Compound; Symmetry; System; Theory; Remark; Energy of substitution [eV]
ordered Hf0.75Zr0.25Fe; No. 123; osmium substituting for iron (Os(Fe)) (next to 4 Hf and 4 Zr), 1/16 substitution; HSE06; doubtful: it includes the strain energy of another functional's geometry; -1.83
D019 MoIr3; -; platinum substituting for iridium (Pt(Ir)), 1/18 substitution; LDA; doubtful: it includes the strain energy of another functional's geometry; 0.35
C1 Mo1 N1 Ti1; No. 164; niobium substituting for titanium (Nb(Ti)) (next to 6 N), 1/8 substitution; PBEsol; -; 1.07
Sn3 Y5; No. 193; lanthanum substituting for yttrium (La(Y)) (15-fold site), 1/20 substitution; HSE06; doubtful: it includes the strain energy of another functional's geometry; 0.18
Cu2 Ga1 Zr1; No. 194; hafnium substituting for zirconium (Hf(Zr)), 1/8 substitution; BEEF-vdW; -; 0.20
Fe3 Mn1 Ni1 Pd1; No. 6; cobalt substituting for palladium (Co(Pd)), 1/6 substitution; r²SCAN; -; 0.27
Pb2 Se3 Sn1; No. 10; sulfur substituting for selenium (S(Se)) (site 3 of 4), 1/12 substitution; MACE-MPA-0 (machine-learned potential); -; 0.07
Pd13 Te3; No. 227; sulfur substituting for tellurium (S(Te)) (site 2 of 2), 1/6 substitution; r2SCAN+SOC; doubtful: it includes the strain energy of another functional's geometry; 0.76
fergusonite LuNbO4; C2/c; Sc substituting for Lu, 1 in 4; MS-B86bl; doubtful: it includes the strain energy of another functional's geometry; 0.48
Hf1 Si1 W1; No. 62; bismuth substituting for silicon (Bi(Si)), 1/8 substitution; MACE-MPA-0 (machine-learned potential); -; 3.72
Al2 C1 S1; No. 115; arsenic substituting for carbon (As(C)), 1/8 substitution; PET-OMAD-S (machine-learned potential); -; -0.33
Bi1 In1 O4; No. 65; sulfur substituting for oxygen (S(O)) (next to 2 Bi and 1 In), 1/16 substitution; r²SCAN; -; 2.83
ordered V3Sn0.25Ge0.75; No. 47; aluminum substituting for germanium (Al(Ge)) (site 2 of 2), 1/6 substitution; PBEsol; -; 0.99
Pd12 Sc3 Zr1; No. 123; titanium substituting for scandium (Ti(Sc)) (site 2 of 2), 1/6 substitution; BEEF-vdW; doubtful: it includes the strain energy of another functional's geometry; 0.86
Al2 Ca1 Mg1 Zn2; No. 164; silver substituting for zinc (Ag(Zn)), 1/12 substitution; r²SCAN; -; -0.03
C4 Hf2 Nb3 Ti3; No. 156; phosphorus substituting for carbon (P(C)) (site 3 of 4), 1/16 substitution; r²SCAN; -; 1.17